Calculated properties

According to DFT-r2SCAN, the (110) surface plane of ZnAgSc4 (space group P4/mmm) (9.2 Å thin film) has a mean distance to the nearest neighbour of 2.837 Å, a distance between the film's outermost nuclei of 6.864 Å and a shortest distance between two atoms of 2.816 Å.

According to DFT-HSE06, PdRhTi4 (space group P4/mmm) (remark: doubtful: it includes the strain energy of another functional's geometry) has a formation energy of -0.64 eV/atom.